Calculated properties

r²SCAN predicts that a free-standing 0.64 nm thick (110) film of HfN [Fm-3m] (4 atomic layers) (remark: not checked against measurements; magnetic here, unlike the bulk, perhaps spuriously) has a per-atom excess energy E_exc vs. bulk (0 K) of 0.637 eV per atom and an energy relative to bulk, normalised to the nominal surface area (T = 0 K) of 2.84 J m-2.

r²SCAN predicts that a free-standing 1.12 nm thick (111) film of OsAl [Pm-3m] (13 atomic layers, both faces Al-terminated) (remark: not checked against measurements) has an energy per atom relative to the bulk crystal at 0 K (excess atoms referenced to Al metal) of 0.331 eV per atom and an excess energy normalised by nominal surface area (T = 0 K, extra atoms referred to aluminum metal) of 2.21 J m-2.

PBEsol on rescaled r²SCAN geometries gives a free-standing 1 nm diameter [111] nanowire of ScAl [Pm-3m] (24 atoms per repeat, as Al12Sc12) (remark: not checked against measurements; partly reconstructed from the ideal cut) a per-atom excess energy E_exc vs. bulk (0 K) of 0.741 eV per atom and an energy relative to bulk, normalised to the nominal surface area (T = 0 K) of 1.57 J m-2.

RPBE on rescaled r²SCAN geometries gives a free-standing wire, 0.43 nm across and running along [110], of Mo₃Si [Pm-3n, No. 223] (7 atoms per unit cell, composition Mo₅Si₂) (remark: not checked against measurements) a per-atom excess energy E_exc vs. bulk (0 K, extra atoms vs. diamond Si) of 2.138 eV per atom and a 0 K surface excess energy per nominal area with a diamond-cubic silicon reservoir for off-stoichiometric atoms of 2.51 J m-2.